| Formula | Space group | Case | Theory | Result |
|---|---|---|---|---|
| PtAlSn | F4̄3m, no. 216 | - | GGA-PBEsol | density of states N(E) averaged over approximately EF ± 0.2 eV 0.353 states/eV per atom; avg. Fermi velocity vF 9.506 10⁵ m/s; Hill shear modulus 35.97 GPa; Young's modulus (Voigt–Reuss–Hill average) 98.55 GPa; elastic stiffness c11 169.2 GPa; elastic stiffness c12 104.6 GPa |
| BaPdAsO₆ | P312, no. 149 | - | rMS-RPBEl | density of states N(E) averaged over approximately EF ± 0.2 eV 0.606 states/eV per atom |
| SrMg₂Zn₂Ga₂ | R3̄m, no. 166 | - | r²SCAN | density of states N(E) averaged over approximately EF ± 0.2 eV 0.247 states/eV per atom |
| Pb₇Si | R3m, no. 160 | - | r²SCAN+SOC | density of states N(E) averaged over approximately EF ± 0.2 eV 0.161 states/eV per atom |
| LaZrAs2 | R-3m | - | r²SCAN | density of states N(E) averaged over approximately EF ± 0.2 eV 0.432 states/eV per atom; avg. Fermi velocity vF 5.627 10⁵ m/s; orientationally averaged unscreened plasma frequency 4.227 eV; free-carrier plasma energy in the ab plane 4.306 eV; Drude plasma frequency for light polarized along c 4.065 eV; directionally averaged resistivity–mean free path product 17.60 10⁻¹⁶ Ω m² |
| C15 Cr2Zr | Fd-3m | - | LDA (VWN) | density of states N(E) averaged over approximately EF ± 0.2 eV 0.690 states/eV per atom |
| Ta₂V₃ | Fmmm, no. 69 | - | rev-vdW-DF2 | density of states N(E) averaged over approximately EF ± 0.2 eV 1.391 states/eV per atom |
| CdFe₂SiP | I4mm, no. 107 | - | vdW-DF2 | density of states N(E) averaged over approximately EF ± 0.2 eV 0.917 states/eV per atom |
| ZrCuPdAl | F4̄3m, no. 216 | with the lattice vectors of ZrIrPdAl | DFT-LDA | density of states N(E) averaged over approximately EF ± 0.2 eV 0.404 states/eV per atom; avg. Fermi velocity vF 4.442 10⁵ m/s |
| OsGaTl | I4mm | - | mTASK | density of states N(E) averaged over approximately EF ± 0.2 eV 0.171 states/eV per atom; avg. Fermi velocity vF 5.352 10⁵ m/s |
| Sn₃Ge₅ | Amm2, no. 38 | - | GGA-PBEsol | density of states N(E) averaged over approximately EF ± 0.2 eV 0.091 states/eV per atom |
| Heusler TiNi₂Ga | - | - | r²SCAN+SOC | density of states N(E) averaged over approximately EF ± 0.2 eV 0.792 states/eV per atom |
| W2NiAl3 | R-3m | - | GGA-PBEsol | density of states N(E) averaged over approximately EF ± 0.2 eV 0.416 states/eV per atom |
| Ta2NbPt | P4/mmm | - | GGA-PBEsol | density of states N(E) averaged over approximately EF ± 0.2 eV 0.887 states/eV per atom; avg. Fermi velocity vF 3.551 10⁵ m/s; Hill shear modulus 70.70 GPa; Young's modulus (Voigt–Reuss–Hill average) 192.8 GPa; elastic stiffness c11 321.8 GPa; elastic stiffness c12 176.7 GPa |
| Ti₃Ir₂ZnGa₂Al | Amm2, no. 38 | - | GGA-PBEsol | density of states N(E) averaged over approximately EF ± 0.2 eV 0.725 states/eV per atom; Hill shear modulus 82.99 GPa; Young's modulus (Voigt–Reuss–Hill average) 214.0 GPa; Hill-averaged Poisson ratio 0.289; polycrystalline P-wave velocity 5.435 km s⁻¹; speed of sound (shear waves, polycrystal) 2.960 km s⁻¹ |
| W₂MoAl | Ama2, no. 40 | - | r²SCAN | density of states N(E) averaged over approximately EF ± 0.2 eV 0.417 states/eV per atom |